First-principles data

PET-OMat-S (machine-learned potential) gives monoclinic Nb$_{3}$Ta$_{2}$N$_{5}$ (No. 12) a minimum optical phonon frequency ω$_{min}$ at the Γ point (imaginary modes negative) of -151.4 cm⁻¹.

PET-MAD-S 1.6 (machine-learned potential) gives trigonal HgCdS$_{2}$ (No. 156) a minimum optical phonon frequency ω$_{min}$ at the Γ point (imaginary modes negative) of 29.48 cm⁻¹.

CHGNet 0.3.0 (machine-learned potential) gives SiC (P63/mmc) a minimum optical phonon frequency ω$_{min}$ at the Γ point (imaginary modes negative) of 323.3 cm⁻¹.

DFT (LDA) gives LiBr2F (P4/mmm) a minimum optical phonon frequency ω$_{min}$ at the Γ point (imaginary modes negative) of -247.1 cm⁻¹.

SevenNet-0 (machine-learned potential) gives tetragonal PtPdEuAs$_{2}$ (No. 129) a minimum optical phonon frequency ω$_{min}$ at the Γ point (imaginary modes negative) of -50.63 cm⁻¹.

PET-OMat-S (machine-learned potential) gives TiSi (Cmmm) (+3% biaxial strain in the (010) plane) a minimum optical phonon frequency ω$_{min}$ at the Γ point (imaginary modes negative) of 181.6 cm⁻¹.

PET-OMat-S (machine-learned potential) gives trigonal In$_{2}$CS (No. 156) a minimum optical phonon frequency ω$_{min}$ at the Γ point (imaginary modes negative) of 68.86 cm⁻¹.

DFT-PBE gives tetragonal WHfS$_{8}$ (No. 89) a minimum optical phonon frequency ω$_{min}$ at the Γ point (imaginary modes negative) of 116.3 cm⁻¹.

PET-OMAD-S (machine-learned potential) predicts that rhombohedral Mo$_{2}$Si$_{5}$C$_{7}$ (No. 160) has a minimum optical phonon frequency ω$_{min}$ at the Γ point (imaginary modes negative) of 62.82 cm⁻¹.

SevenNet-l3i5 (machine-learned potential) predicts that tetragonal TaTiSr$_{2}$Se$_{6}$ (No. 123) has a minimum optical phonon frequency ω$_{min}$ at the Γ point (imaginary modes negative) of -68.52 cm⁻¹.

MACE-MPA-0 (machine-learned potential) predicts that HfNbO4 (P-4m2, no. 115) has a minimum optical phonon frequency ω$_{min}$ at the Γ point (imaginary modes negative) of 60.41 cm⁻¹.

PET-OMat-S (machine-learned potential) predicts that trigonal PbMgSe$_{2}$ (No. 156) has a minimum optical phonon frequency ω$_{min}$ at the Γ point (imaginary modes negative) of 28.10 cm⁻¹.

DFT-PBE predicts that fluorite-type nickel disilicide ((111) biaxial strain, ε = -2%) has a minimum optical phonon frequency ω$_{min}$ at the Γ point (imaginary modes negative) of 291.8 cm⁻¹.

PET-OMat-S (machine-learned potential) predicts that trigonal GaInSb$_{2}$ (No. 156) has a minimum optical phonon frequency ω$_{min}$ at the Γ point (imaginary modes negative) of 31.55 cm⁻¹.

MACE-MPA-0 (machine-learned potential) gives rhombohedral zinc silicon nitride (ZnSiN$_{2}$) (No. 160) (with the lattice vectors of ZnGeN$_{2}$) a minimum optical phonon frequency ω$_{min}$ at the Γ point (imaginary modes negative) of 165.2 cm⁻¹.

PET-OMAD-S (machine-learned potential) predicts that orthorhombic VNb$_{4}$TiN$_{6}$ (No. 25) has a minimum optical phonon frequency ω$_{min}$ at the Γ point (imaginary modes negative) of -153.3 cm⁻¹.

SevenNet-0 (machine-learned potential) gives trigonal ZnCuO$_{2}$ (No. 156) a minimum optical phonon frequency ω$_{min}$ at the Γ point (imaginary modes negative) of 68.77 cm⁻¹.

MACE-MPA-0 (machine-learned potential) gives orthorhombic Pt$_{2}$FeMn (No. 47) (remark: not the ground state) a minimum optical phonon frequency ω$_{min}$ at the Γ point (imaginary modes negative) of 92.08 cm⁻¹.

DFT-PBEsol predicts that beta-tin telluride ((110) biaxial strain, ε = -1%) has a minimum optical phonon frequency ω$_{min}$ at the Γ point (imaginary modes negative) of 30.16 cm⁻¹.

GFN1-xTB (tight binding) predicts that trigonal Al$_{2}$InAs$_{3}$ (No. 156) (ε = +2.4% along [0001], all other strain components zero) has a minimum optical phonon frequency ω$_{min}$ at the Γ point (imaginary modes negative) of 11.49 cm⁻¹.

PET-OMat-S (machine-learned potential) predicts that wurtzite boron nitride ((0001) biaxial strain, ε = -0.75%) has a minimum optical phonon frequency ω$_{min}$ at the Γ point (imaginary modes negative) of 461.6 cm⁻¹.

In experiments on Si3N4 (amorphous), the electronic permittivity is 4.2. r2SCAN+D4 gives α-silicon nitride a minimum optical phonon frequency ω$_{min}$ at the Γ point (imaginary modes negative) of 202.4 cm⁻¹ and a relative permittivity ε$_{r}$ (electronic contribution, averaged over directions) of 4.009.

GFN1-xTB (tight binding) predicts that 2H-WSe2 (P63/mmc) has a minimum optical phonon frequency ω$_{min}$ at the Γ point (imaginary modes negative) of 23.69 cm⁻¹.

DFT-PBEsol predicts that hexagonal CdPtBa (No. 187) has a minimum optical phonon frequency ω$_{min}$ at the Γ point (imaginary modes negative) of 48.83 cm⁻¹.

PET-OMAD-S+D3(BJ) (machine-learned potential) predicts that In2BN3 (Cmc21) has a minimum optical phonon frequency ω$_{min}$ at the Γ point (imaginary modes negative) of 107.3 cm⁻¹.

SevenNet-0 (machine-learned potential) predicts that rhombohedral CaGeS$_{2}$ (No. 166) has a minimum optical phonon frequency ω$_{min}$ at the Γ point (imaginary modes negative) of -108.4 cm⁻¹.

DFT-r2SCAN gives tetragonal PNbS$_{4}$ (No. 82) a minimum optical phonon frequency ω$_{min}$ at the Γ point (imaginary modes negative) of 110.8 cm⁻¹.

DFT-r2SCAN gives rutile iridium oxide (ε = +2% along [001], all other strain components zero) a minimum optical phonon frequency ω$_{min}$ at the Γ point (imaginary modes negative) of 174.9 cm⁻¹.

SevenNet-l3i5 (machine-learned potential) gives In2AsSb (P-4m2) a minimum optical phonon frequency ω$_{min}$ at the Γ point (imaginary modes negative) of 39.46 cm⁻¹.

SevenNet-l3i5 (machine-learned potential) gives ScInAlN3 (C2/m) a minimum optical phonon frequency ω$_{min}$ at the Γ point (imaginary modes negative) of -183.4 cm⁻¹.

DFT-PBEsol gives tetragonal RuFe (No. 123) (-1% uniaxial strain parallel to [100]) (remark: doubtful) a minimum optical phonon frequency ω$_{min}$ at the Γ point (imaginary modes negative) of 165.7 cm⁻¹.

Experimentally, MgO (Fm-3m) has an electronic permittivity of 2.95 (square of refractive index) and a refractive index of 1.73 (at 589 nm). DFT (LDA) gives h-magnesium oxide (No. 194) (initialized in the wurtzite phase) a minimum optical phonon frequency ω$_{min}$ at the Γ point (imaginary modes negative) of 297.1 cm⁻¹, a relative permittivity ε$_{r}$ (electronic contribution, averaged over directions) of 2.946, a polarization-averaged long-wavelength refractive index of 1.716 and a n$_{e}$ − n$_{o}$ of 0.000.